Within DD-PBE0 on HSE06 geometries, silicon-site gold (Au_Si) in alpha-quartz silicon dioxide (charge +1, spin 1, about C1 symmetry) is found to have a summed spin population Σρ(Au) of 0.36 electrons, a summed spin population Σρ(O) of 1.66 electrons and a summed spin population Σρ(Si) of -0.03 electrons.

Hafnium-site gold (Au_Hf) in monoclinic hafnium dioxide (charge 0, spin 1/2, about C1 symmetry) was studied in HSE06 (remark: this charge is never the stable one), where its summed spin population Σρ(Au) equals 0.01 electrons, its summed spin population Σρ(Hf) equals -0.03 electrons and its summed spin population Σρ(O) equals 1.02 electrons.

Within PBEsol on HSE06 geometries, silicon-site gold (Au_Si) in β-silicon nitride (space group P63/m) (charge 0, spin 1/2, about C1 symmetry) (remark: the ground state is unsure) is found to have a summed spin population Σρ(Au) of 0.26 electrons, a summed spin population Σρ(N) of 0.69 electrons and a summed spin population Σρ(Si) of 0.05 electrons.

Within HSE06, zinc-site gold (Au_Zn) in wurtzite zinc(II) oxide (space group P63mc) (charge 0, spin 1/2, about Cs symmetry) is found to have a summed spin population Σρ(Au) of 0.48 electrons, a summed spin population Σρ(O) of 0.49 electrons and a summed spin population Σρ(Zn) of 0.03 electrons.